Simulation summary

- Sc₃PdIn₃Ge₂ (P6̄2m, no. 189): r²SCAN mean Bader basin volume (Sc) 12.7 Å³, mean Bader basin volume (Pd) 22.3 Å³, mean Bader basin volume (In) 21.9 Å³, mean Bader basin volume (Ge) 27.1 Å³
- Sr3In3Sn (C2/m): r²SCAN mean Bader basin volume (Sr) 23.1 Å³, mean Bader basin volume (In) 42.5 Å³, mean Bader basin volume (Sn) 38.5 Å³
- Na₅TbMo₄O₁₆ (I4₁/a, no. 88): r²SCAN mean Bader basin volume (Na) 8.9 Å³, mean Bader basin volume (Tb) 13.3 Å³, mean Bader basin volume (Mo) 10.3 Å³, mean Bader basin volume (O) 16.7 Å³
- Ta₂Nb₃Fe (Cmmm, no. 65): r²SCAN mean Bader basin volume (Ta) 17.8 Å³, mean Bader basin volume (Nb) 16.6 Å³, mean Bader basin volume (Fe) 15.7 Å³
- Pt₂CuGa₃ (R3̄c, no. 167): r²SCAN mean Bader basin volume (Pt) 22.0 Å³, mean Bader basin volume (Cu) 13.9 Å³, mean Bader basin volume (Ga) 13.8 Å³
- K2BiCrSe4 (P2/m): r2SCAN+rVV10 mean Bader basin volume (K) 21.5 Å³, mean Bader basin volume (Bi) 23.2 Å³, mean Bader basin volume (Cr) 11.8 Å³, mean Bader basin volume (Se) 34.1 Å³
- MgAg7Zn2Sb2 (Cmmm): r²SCAN mean Bader basin volume (Mg) 6.2 Å³, mean Bader basin volume (Ag) 20.1 Å³, mean Bader basin volume (Zn) 14.8 Å³, mean Bader basin volume (Sb) 24.9 Å³
- MgTiNiZn (F4̄3m, no. 216): r²SCAN mean Bader basin volume (Mg) 5.3 Å³, mean Bader basin volume (Ti) 11.5 Å³, mean Bader basin volume (Ni) 21.2 Å³, mean Bader basin volume (Zn) 19.7 Å³